Calculated properties

Mn2AuZn [P4/mmm] / PBEsol / average DOS within approximately ±0.4 eV of the Fermi level: 0.664 states/eV per atom / largest local spin magnetic moment μ_spin: 3.333 μ_B
TiNbO4 [Pmn2_1] / SCAN (remark: doubtful) / average DOS within approximately ±0.4 eV of the Fermi level: 0.439 states/eV per atom
Sn2Cd4Se3Te3 [Cm], on the lattice of Sn2Ge4Se3Te3 / PBE / average DOS within approximately ±0.4 eV of the Fermi level: 0.126 states/eV per atom
NbW2MoS8 [P-6m2] / LDA (remark: doubtful) / average DOS within approximately ±0.4 eV of the Fermi level: 0.183 states/eV per atom
PbGeSi [P3m1] / RPBE / average DOS within approximately ±0.4 eV of the Fermi level: 0.208 states/eV per atom
Ni2AuIn3 [Cccm], at 2.5 GPa / LDA / average DOS within approximately ±0.4 eV of the Fermi level: 0.438 states/eV per atom
InCuO [Cmme] / r²SCAN (remark: doubtful: the average over energy may be far from the value at the Fermi level itself, and can even change the other way) / average DOS within approximately ±0.4 eV of the Fermi level: 0.183 states/eV per atom
Sn3Si5 [Cm], -1.2% uniaxial strain along [100] / LDA (remark: doubtful) / average DOS within approximately ±0.4 eV of the Fermi level: 0.114 states/eV per atom
Ga3Al3N5P [Cm], +3% biaxial strain in the (001) plane, other dimensions held / PBEsol (remark: doubtful) / average DOS within approximately ±0.4 eV of the Fermi level: 0.021 states/eV per atom
Si8C7Ge [Pm], +1.5% uniaxial strain along [010] / PBEsol / average DOS within approximately ±0.4 eV of the Fermi level: 0.077 states/eV per atom / E(ε) − E(0): 2.672 meV/atom / tension-positive uniaxial stress: 4.965 GPa
Ti3Nb3Al2C4 [P-3m1], +2% biaxial strain in the (0001) plane / rSCAN / average DOS within approximately ±0.4 eV of the Fermi level: 0.321 states/eV per atom / E(ε) − E(0): 13.01 meV/atom / average in-plane normal stress (+ tensile, − compressive): 7.872 GPa
ZrTaWC3 [P-3m1], -0.8% uniaxial strain along [1-100] / PBEsol / average DOS within approximately ±0.4 eV of the Fermi level: 0.325 states/eV per atom / E(ε) − E(0): 1.087 meV/atom / tension-positive uniaxial stress: -3.651 GPa
NbSiC2 [Pm] / PBE / average DOS within approximately ±0.4 eV of the Fermi level: 0.320 states/eV per atom
HfZr4NbN6 [Cm], -3% biaxial strain in the (001) plane / r²SCAN / average DOS within approximately ±0.4 eV of the Fermi level: 0.307 states/eV per atom / E(ε) − E(0): 41.37 meV/atom / average in-plane normal stress (+ tensile, − compressive): -19.76 GPa
Zr2TiTaSi8 [P2] / PBE / average DOS within approximately ±0.4 eV of the Fermi level: 0.255 states/eV per atom
AlB5N3P3 [P3m1] / rev-vdW-DF2 (remark: doubtful: the k-mesh, or the interpolation on it, may be too coarse) / average DOS within approximately ±0.4 eV of the Fermi level: 0.106 states/eV per atom